PdLuLiGe (space group F-43m) by DFT-PBEsol => birefringence (ne − no) 0.000
K6OSeS (space group P3m1), periodic 1/1 multilayer by AM05 => V/N 28.0 Å^3/atom
PtCsFrH2 (space group P4/nmm), periodic 4/4 multilayer by hybrid DFT (HSE06) => V/N 27.7 Å^3/atom
AlMn3Cr2 (space group P4/mmm) by DFT (r2SCAN) => cell parameter a 2.807 Å, lattice parameter c 8.524 Å, ρ_calc 7.316 g/cm3, mean nearest-neighbour distance 2.395 Å, Al–neighbour distance averaged over the 14 closest atoms 2.652 Å